DFT results

Calculations on CaCu2O4 in P4/mnc, no. 128 with DFT-r2SCAN yield a computed band-gap energy of 1.2 eV.

Calculations on Mn7(As3O6)2(OH)8 in R-3, no. 148 with r2SCAN+U+rVV10 yield a volume per atom of 13 Å^3/atom.

With DFT-r2SCAN, we obtain for a neutral O vacancy in BaSrHfNbO6 in F-43m a change in net spin moment caused by a single vacancy of 0.48 μB.

Calculations on HfMnSi in P-62m, no. 189 with DFT-r2SCAN yield a computed band-gap energy of 0.0 eV.

Calculations on sigma-W2Re3 with DFT-r2SCAN yield a volume per atom of 15 Å^3/atom.

With DFT-r2SCAN, we obtain for a (100)-oriented Ba3Sc2W2O12 surface in Pn-3m, no. 224 a surface energy σ of 2.6 J/m².

With DFT-r2SCAN, we obtain for Li7Mg8Zn18Ga7O40 in P1, no. 1 a volume per atom of 11 Å^3/atom.

Calculations on the (100) surface of Ba2CuO3 in Immm with r2SCAN+rVV10 yield a surface energy σ of 0.6 J/m².

With DFT-PBEsol, we obtain for Pt4Ge2SiB in P2_1, no. 4 a magnetization M of 0.0 μB/atom.

With DFT-r2SCAN, we obtain for Rb3LiZn2Mo4O16 in I-42d, no. 122 a ΔHf of -2.2 eV atom⁻¹.

Calculations on interstitial He in Al7O9N in C2/m with SCAN yield a ΔM_tot of the cell on adding one He atom of 0.00 μB.

Calculations on a (001)-oriented LuAsO4 surface in I4_1/a, no. 88 with DFT-r2SCAN yield an ionisation energy of 7.8 eV.

With DFT-HSE06, we obtain for Ho8Ga15Sb in P-6m2, no. 187 (remark: 4f moments left out) a magnetization M of 0.0 μB/atom.

Calculations on BiNi2O6 in P-31m, no. 162 with r2SCANh yield a magnetization M of 0.0 μB/atom.

With r2SCAN+U+rVV10, we obtain for Cu15O16 in P-1, no. 2 a bulk modulus B of 105 GPa.

With DFT-r2SCAN, we obtain for LiLa6Al3Se14 in P3, no. 143 a magnetization M of 0.0 μB/atom.